Calculated properties

r2SCAN meta-GGA predicts that gamma-TaNO (+0.75% shear strain between [100] and [010]) has an elastic strain energy of 0.146 meV/atom and a shear stress of 0.472 GPa.